DFT results

When an ordered substitutional alloy with Al occupying 1/16 of the Si sites in Si (space group Fd3̄m, #227) (F4̄3m Si₁₅Al cell, zero net charge, (111)[112̄] shear deformation with all other strains free to relax) is calculated with r2SCAN, the Si-Al bond length (most elongated bond of this type) under a shear strain of 0% is 2.415 Å, the Si-Al bond length (most elongated bond of this type) under a shear strain of 1.4% is 2.416 Å, the Si-Al bond length (most elongated bond of this type) under a shear strain of 3.5% is 2.420 Å, the Si-Al bond length (most elongated bond of this type) under a shear strain of 7% is 2.428 Å, the Si-Al bond length (most elongated bond of this type) under a shear strain of 10.5% is 2.436 Å and the Si-Al bond length (most elongated bond of this type) under a shear strain of 14% is 2.444 Å.